Calculated properties

Crystal; Space group; System; Method; Remark; CBM effective mass [m0]
Mg2SnZnO4; P2/m; external pressure of 16 GPa; SCAN; doubtful: the gap is so narrow that the bands may be inverted; 0.39
B-tantalum pentoxide; -; -; r2SCAN; -; 1.98
CaOF; C2/m; -; LDA; -; 1.15
C6H8N2O2; P21/c; external pressure of 8 GPa; r2SCAN+D3(BJ); -; 2.06